Simulation summary

formula  space group  method  result
hexagonal delafossite CuScO2  -  r2SCAN+U  theoretical density 4.57 g cm⁻³; formation energy ΔE_cp relative to the most competing phases 3 meV atom⁻¹
Mg3GaN  Pm-3m  r2SCAN  ΔH_f -0.45 eV/atom